First-principles data

Sc2MnRu2Sn (space group P-3m1, no. 164) / r2SCAN meta-GGA (remark: without LO-TO splitting) / top optical phonon: 264 cm⁻¹
YSc3C2Te2 (space group P3m1) / DFT (PBEsol) (remark: without LO-TO splitting) / top optical phonon: 479 cm⁻¹
ScCu4Cd (space group F-43m, no. 216), +2.4% biaxial strain in the (110) plane / r2SCAN meta-GGA (remark: without LO-TO splitting) / top optical phonon: 288 cm⁻¹
TlIn3H4Se4 (space group P1, no. 1), on the lattice of TlIn3H4S4 / MACE-MPA-0+D3(BJ) (machine-learned potential) (remark: without LO-TO splitting) / top optical phonon: 4249 cm⁻¹
LiTaIrAl (space group F-43m), +4.5% biaxial strain in the (001) plane / r2SCAN+D3(BJ) (remark: without LO-TO splitting) / top optical phonon: 455 cm⁻¹
Sn2AsTe (space group R-3m, no. 166) / DFT (PBEsol) (remark: without LO-TO splitting) / top optical phonon: 136 cm⁻¹
Ag2AsGaO4 (space group P-3m1) / MACE-MPA-0 (machine-learned potential) (remark: without LO-TO splitting) / top optical phonon: 592 cm⁻¹
Pd2B (space group C2/m, no. 12), on the lattice of Ni2B / DFT (PBEsol) (remark: without LO-TO splitting) / top optical phonon: 895 cm⁻¹
Ba3Sb2O8 (space group R-3m) / PET-OMat-S (machine-learned potential) (remark: without LO-TO splitting) / top optical phonon: 749 cm⁻¹
SrCaSi (space group F-43m, no. 216) / DFT-LDA (remark: without LO-TO splitting) / top optical phonon: 206 cm⁻¹
ZrSn2Se6 (space group C2/m, no. 12), on the lattice of ZrSn2S6 / r2SCAN+D3(BJ) (remark: without LO-TO splitting) / top optical phonon: 277 cm⁻¹
VZn3 (space group Fm-3m) / HISS (remark: without LO-TO splitting) / top optical phonon: 230 cm⁻¹